DFT results

trigonal Ta2Nb2CN3 in #156, Bi substituting for Nb (next to 6 N), 25% Bi doping
functional: RPBE
average DOS within approximately ±0.4 eV of the Fermi level: 0.425 states/eV per atom

Nb2CP MAX phase, Ta substituting for Nb, substituted fraction x = 1/16
functional: rSCAN
average DOS within approximately ±0.4 eV of the Fermi level: 0.327 states/eV per atom

monoclinic Mo2CoPtSi8 in #10
functional: PBE
average DOS within approximately ±0.4 eV of the Fermi level: 0.379 states/eV per atom

3C-Ag
functional: PW91
remark: doubtful
average DOS within approximately ±0.4 eV of the Fermi level: 0.266 states/eV per atom